Simulation summary

crystal; space group; theory; lowest optical phonon at the zone centre (negative if imaginary) [cm⁻¹]
SrIrSi; P213; PET-MAD-S 1.6 (machine-learned potential); 68.39
ordered Mg0.25Hg0.25Zn0.5S; R3m, No. 160; PBEsol; 30.85
RuNiCu2; R3m; SevenNet-0 (machine-learned potential); 68.40
Nb4Ru5Ir; P-1; PET-OMAD-S (machine-learned potential); 90.98
CaMgY2; P4/mmm; PBEsol; 103.8
Nb2WMo; P4/mmm; PBEsol; 129.3
Sc4CN; C2/m, No. 12; MACE-MPA-0 (machine-learned potential); 168.7
Mn2GaGe; I4mm, No. 107; PBEsol; 105.7